Computed values

AlGa3P2As2 (P-1); r2SCAN+D4; cell volume per atom 21.6 Å^3/atom
SrYAgSSe2 (Cmcm); DFT (r2SCAN); cell volume per atom 24.6 Å^3/atom
CdZnSn2As4 (I-4); PET-MAD-S 1.6 (machine-learned potential); cell volume per atom 26.8 Å^3/atom
K2AgAuC4 (Pmmm); DFT (r2SCAN); cell volume per atom 24.6 Å^3/atom
Sn3WSe8 (P-3m1); r2SCAN+rVV10; cell volume per atom 25.4 Å^3/atom
Zr3TaC2N2 (R-3m); DFT (r2SCAN); cell volume per atom 12.0 Å^3/atom
IrRh2Co5 (I4/mmm); DFT (PBEsol); cell volume per atom 11.7 Å^3/atom
Cs2KI3 (P-3m1); hybrid DFT (HSE06); cell volume per atom 54.7 Å^3/atom
TlHfSe2Cl (P2_1/m); r2SCAN+rVV10; cell volume per atom 27.7 Å^3/atom
CoAs2O6 (P-31m); PET-OMat-S (machine-learned potential) (remark: not the ground state); cell volume per atom 10.4 Å^3/atom
Sc2VC2 (C2/c); PET-MAD-S 1.6 (machine-learned potential); cell volume per atom 13.6 Å^3/atom
BeCd3Se4 (P-43m); hybrid DFT (HSE06); cell volume per atom 25.5 Å^3/atom
NbCoSi (F-43m); MACE-MPA-0 (machine-learned potential); cell volume per atom 15.3 Å^3/atom
KCaClBr2 (Cmcm); DFT (r2SCAN); cell volume per atom 30.7 Å^3/atom
SrEu2Ag6Si6 (Fmmm); DFT (PBEsol); cell volume per atom 18.9 Å^3/atom
Ga6Sn (P4/nbm); DFT (r2SCAN); cell volume per atom 19.6 Å^3/atom